First-principles data

1. Pd4CaSr3P4 (Pmm2, no. 25): HISS (remark: doubtful: the cell and its end members may not have kept one structure) energy of mixing from CaPdP and SrPdP in the Pmc21 structure 19.7 meV/atom